compound  space group  method  lowest zone-centre optic mode frequency (negative when imaginary) [1/cm]
C38H40Cl6N6O2S2  P-1, #2  PET-OMAD-S+D3(BJ) (machine-learned potential)  33.09
intermetallic Ta4Mo3W  P4/mmm, #123  PET-OMAD-S (machine-learned potential)  48.20
intermetallic Zn2Ga3AlIn2  Immm, #71  PBEsol  22.68
Y2Cu4As5  I4/mmm  PBEsol  60.13
ZrGeSi2O8  Pm, #6  MACE-MPA-0 (machine-learned potential)  144.9
intermetallic VRuCrPt  Pmmm, #47  MACE-MPA-0 (machine-learned potential)  66.98
copper indium scandium oxide CuIn4ScO8  F-43m, #216  MACE-MPA-0 (machine-learned potential)  68.64
intermetallic BaCa3Rh6Cu2  R3m, #160  MACE-MPA-0 (machine-learned potential)  64.46